## Ni3PdGe4 (No. 6), -0.75% uniaxial strain along [001]
GGA-PBE results
DOS within ~0.2 eV of EF: 0.324 states/eV per atom
ΔE vs. the undeformed cell: 0.264 meV per atom
uniaxial tensile stress (negative in compression): -0.836 GPa

## Mo2Hf3N5 (No. 71)
MS2 results
DOS within ~0.2 eV of EF: 0.429 states/eV per atom

## NbWS4 (No. 187), -1% biaxial strain in the (0001) plane
GFN1-xTB (tight binding) results
DOS within ~0.2 eV of EF: 0.715 states/eV per atom
ΔE vs. the undeformed cell: 1.809 meV per atom
average in-plane normal stress (+ tensile, − compressive): -1.970 GPa

## InCuO2 (No. 123), at 12 GPa
GGA-PBE results
DOS within ~0.2 eV of EF: 0.267 states/eV per atom
average band velocity magnitude at EF: 6.183 10⁵ m/s

## NaAu2 (Fd-3m), at 7.5 GPa
LDA (VWN) results
remark: doubtful
DOS within ~0.2 eV of EF: 0.215 states/eV per atom

## VRbBr3 (No. 194), on the lattice of RbVCl3
GGA-PBEsol results
DOS within ~0.2 eV of EF: 0.114 states/eV per atom
degree of spin polarisation around EF: -0.25 %

## GePb2C2 (No. 160)
GGA-PBE results
DOS within ~0.2 eV of EF: 0.367 states/eV per atom

## ScTe2Bi3Se (No. 160)
vdW-DF-C09 results
DOS within ~0.2 eV of EF: 0.524 states/eV per atom